First-principles data

Q: What does revPBE give for Al4P3As (Cm) (-3.6% uniaxial strain along [010])?
A: The electron effective mass is 0.33 electron masses.

Task: estimate the LAK result for InVO2S2 (Cmmm).
Answer: calculated band gap 0.0 eV

Task: estimate the DFT-PBEsol result for Sr2TiGeO6 (Fm-3m) (at the lattice parameters of Sr2ZrGeO6).
Answer: mean distance to the nearest neighbour 2.128 Å and mean distance from the Ti site to its 6 nearest neighbours 2.003 Å

Task: estimate the rigid-ion Morse (force field) result for ZnSnO3 (C2/m) (-0.8% biaxial strain in the (100) plane).
Answer: volume 12 Å³ per atom

Q: What does PET-OMat-S (machine-learned potential) give for GaAlAsP (Cm) (+3% uniaxial strain along [100])?
A: The energy relative to the unstrained cell is 6.884 meV/atom and the uniaxial stress, positive in tension is 3.323 GPa.

Task: estimate the DFT-PBEsol result for Cd2SSe (Pmn2_1) (+3.6% shear deformation between [100] and [010]).
Answer: calculated smallest direct gap 0.758 eV

Task: estimate the PBE+U result for BaCr2Sb2O7 (C2).
Answer: lattice constant a 9.352 Å, lattice constant b 5.946 Å, lattice constant c 8.816 Å and β of the conventional cell 112.6 °

Task: estimate the DFT-r2SCAN result for Sr2ZrRuO6 (P4/mmm) (initial symmetry P4/mmm).
Answer: magnetic moment 0.2 μB per atom

Task: estimate the DFT-r2SCAN result for HfTiV2O8 (Cmm2) (-2% (010) biaxial strain).
Answer: largest spin moment on one atom 1.032 μB, energy relative to the unstrained cell 20.16 meV/atom and mean in-plane stress, positive in tension -14.46 GPa

Task: estimate the SevenNet-0 (machine-learned potential) result for TiV4Si3 (I4/mcm) (+1.5% (001) biaxial strain).
Answer: energy relative to the unstrained cell 5.915 meV/atom and mean in-plane stress, positive in tension 4.554 GPa

Task: estimate the DFT-PBEsol result for Hf2CoNi3Si4 (C222) (uniaxial strain ε = -3% along [100]).
Answer: calculated band gap 0.0 eV

Q: What does DFT-PBE give for Ge3N4 (I-43d)?
A: The calculated band gap is 1.6 eV.